First-principles data

* K2O5Ti2 (C2/m), S_{O} defect (next to 1 Ti), 1 in 20: PBEsol substitution energy 2.54 eV
* Ba2Cd2Sb3 (C2/m), In_{Cd} defect (site 1 of 2), 1 in 8: PBEsol (remark: doubtful: it relaxed to a cell whose proportions differ from the given one's by over 8%) substitution energy 0.35 eV
* 4H-Ge (P63/mmc), Ir_{Ge} defect (site 2 of 2), 1 in 32: r2SCAN substitution energy 0.85 eV
* ordered Ge0.5Si4.5C (Pmm2), Pb_{Si} defect (site 2 of 9), 1 in 36: MACE-MPA-0 (machine-learned potential) (remark: doubtful: it relaxed to a cell whose proportions differ from the given one's by over 8%) substitution energy 1.63 eV
* ordered LaNiGe0.5Si0.5 (P4mm), Zn_{Si} defect, 1 in 4: r2SCAN substitution energy 1.09 eV
* N2WZr (P-6m2), Ti_{Zr} defect, 1 in 8: r2SCAN substitution energy -0.24 eV
* BiCs2Li (Cmcm), Te_{Bi} defect, 1 in 8: SevenNet-0+D3(BJ) (machine-learned potential) substitution energy -1.77 eV
* ilmenite-type CdO3Sn, In_{Cd} defect, 1 in 8: HSE06 (remark: doubtful: it includes the strain energy of another functional's geometry) substitution energy 0.07 eV
* AlInLa (P31m), Sn_{In} defect, 1 in 9: MACE-MPA-0 (machine-learned potential) substitution energy -0.29 eV
* ZrSn2Se6 (P-3m1), Sb substituting for Se (site 3 of 3), 1 in 24: PET-OMat-S+D3(BJ) (machine-learned potential) substitution energy 1.42 eV
* NbIr (P4/mmm), Sb substituting for Nb, 1 in 16: MACE-MPA-0 (machine-learned potential) substitution energy 0.99 eV
* MoTaW2 (P4/mmm), Nb_{Ta} defect, 1 in 8: HSE06 substitution energy 0.17 eV
* AlRu2Si (P4/mmm), Fe_{Ru} defect, 1 in 16: PBEsol substitution energy 0.57 eV
* AgInTiZn (P4mm), Sn_{In} defect, 1 in 8: PET-OMat-S (machine-learned potential) substitution energy 0.10 eV
* O4WZn (P2/c), Ge_{W} defect, 1 in 4: PBEsol substitution energy 6.34 eV
* ZrNiCuAl (P-6m2), Ti substituting for Zr (8-fold site), 1 in 8: HSE06 (remark: doubtful: it includes the strain energy of another functional's geometry) substitution energy 0.51 eV
* stannite Cu2CdSiTe4 (I-42m), As substituting for Cd, 1 in 4: HSE06 substitution energy 2.42 eV
* hexagonal GeSb4Te7 (P-3m1), Rh substituting for Sb (site 1 of 2), 1 in 12: rVV10 (remark: doubtful) substitution energy 0.16 eV
* CdCl5Cs3 (I4/mcm), In_{Cd} defect, 1 in 4: HSE06 (remark: doubtful: it includes the strain energy of another functional's geometry) substitution energy 1.39 eV
* GeO5Sr3 (I4/mcm), Sn_{Ge} defect, 1 in 4: BLYP (remark: doubtful: it includes the strain energy of another functional's geometry) substitution energy 1.88 eV
* ZnAs2 (P43212), Hg substituting for Zn, 1 in 16: LDA (remark: doubtful: it includes the strain energy of another functional's geometry) substitution energy 0.67 eV
* AgCu4Ge3La2 (P-4m2), Zn_{Ge} defect (4-fold site), 1 in 12: r2SCAN substitution energy 0.50 eV
* CoSi4Ti (R-3m), Ni_{Si} defect (6-fold site), 1 in 16: LDA (remark: doubtful: it includes the strain energy of another functional's geometry) substitution energy 0.83 eV
* Ni4Pd3PtSi8 (Pm), Al_{Ni} defect (10-fold site), 1 in 8: PBEsol substitution energy 2.14 eV